DFT results

Calculations on the reaction Mo(cyclo[CCHCHCHCH])(Cp)* → Mo(Cp)* + cyclo[CCHCHCHCH]* on Mo(111) with rev-vdW-DF2 (remark: this method puts whole depositions too far uphill) yield a ΔE$_{r}$ (each adsorbed species calculated separately) of -0.47 eV.
With RPBE//rev-vdW-DF2, we obtain for the elementary step Si$_{2}$H$_{6}$(ad) → SiH$_{3}$SiH$_{2}$(ad) + H(ad) on acac-modified Ru(0001) (ligand density 1.9 nm⁻²) (1.59 nm² cell, acac: acetylacetonate) (remark: not checked against measurements; an adsorbate has partly split; it may split as it lands; an adsorbed state may be short-lived) a ΔE$_{r}$ (each adsorbed species calculated separately) of -0.24 eV.
With r²SCAN+rVV10, we obtain for the reaction O-H* + Hf(NMe2)4 → O-Hf(NMe2)3* + HNMe2 (Hf(NMe2)4 = tetrakis(dimethylamido)hafnium) at a full inhibitor layer of benzenethiol (bound by PhSH + OH* → C6H5S* + H2O; 4.2 per nm²), less one molecule per cell, on a-HfO$_{2}$ (6.7 OH/nm²) (supercell area of 1.19 nm²) (remark: not checked against measurements; a surface atom is drawn up, over an unknown barrier; one patch of a glass that a learned potential made; the separated products may be too high) a reaction energy from the separated reactants to the separated products of 0.19 eV.
With optB88-vdW//rev-vdW-DF2, we obtain for the reaction chain-C6* → 2 CCC* on Si-terminated tetragonal MoSi2(112) (chain-C6: a chain of bare carbon atoms) (remark: not checked against measurements; the surface itself rearranges) a ΔE$_{r}$ (each adsorbed species calculated separately) of 0.40 eV.